Computed values

Sc$_2$FeRh$_5$B$_2$ (P4/mbm, tetragonal); r²SCAN; smallest unscreened plasma frequency for any polarisation direction 1.80 eV; largest plasma energy ħω_p along any direction 3.62 eV; square root of the Fermi-surface average of v_F² 3.40 10⁵ m/s; bulk resistivity times mean free path, ρ$_{0λ}$ 30.2 10⁻¹⁶ Ω m²; (ρλ)_min (best transport axis) 16.0 10⁻¹⁶ Ω m²; product of bulk resistivity and mean free path along the least favourable axis 54.1 10⁻¹⁶ Ω m²
SrIn4 (C2/m); r²SCAN; smallest unscreened plasma frequency for any polarisation direction 2.36 eV; largest plasma energy ħω_p along any direction 4.05 eV; square root of the Fermi-surface average of v_F² 8.23 10⁵ m/s; bulk resistivity times mean free path, ρ$_{0λ}$ 44.8 10⁻¹⁶ Ω m²; (ρλ)_min (best transport axis) 29.1 10⁻¹⁶ Ω m²; product of bulk resistivity and mean free path along the least favourable axis 67.8 10⁻¹⁶ Ω m²
HfMoTe$_2$S$_2$ (P3m1, trigonal); r²SCAN; smallest unscreened plasma frequency for any polarisation direction 0.03 eV; largest plasma energy ħω_p along any direction 0.43 eV; square root of the Fermi-surface average of v_F² 1.38 10⁵ m/s; bulk resistivity times mean free path, ρ$_{0λ}$ 606.5 10⁻¹⁶ Ω m²; (ρλ)_min (best transport axis) 406.3 10⁻¹⁶ Ω m²; current spin polarization P (majority minus minority) 0.0 %